{"compound": "TiNbSbO6", "space_group": "No. 2", "method": "r2SCAN", "nearest-neighbour bond length d(Ti–O) [Å]": 1.78, "nearest-neighbour bond length d(Nb–O) [Å]": 1.81, "nearest-neighbour bond length d(Sb–O) [Å]": 2.00}
{"compound": "Cs2TeBr2F4", "space_group": "No. 139", "method": "r2SCAN+rVV10", "nearest-neighbour bond length d(Te–F) [Å]": 2.06, "nearest-neighbour bond length d(Te–Br) [Å]": 2.78, "nearest-neighbour bond length d(Cs–F) [Å]": 2.95}
{"compound": "La5MgGa4", "space_group": "No. 123", "method": "r2SCAN", "nearest-neighbour bond length d(La–Ga) [Å]": 3.21, "nearest-neighbour bond length d(La–Mg) [Å]": 3.47}
{"compound": "Zr2TaCu6", "space_group": "No. 191", "method": "r2SCAN", "d_NN(Cu–Cu) [Å]": 2.45, "d_NN(Ta–Ta) [Å]": 2.71, "d_NN(Zr–Zr) [Å]": 2.71}